DFT results

Formula; Symmetry; Method; Bulk modulus K [GPa]
In4ScY2La; R-3m; PBEsol; 62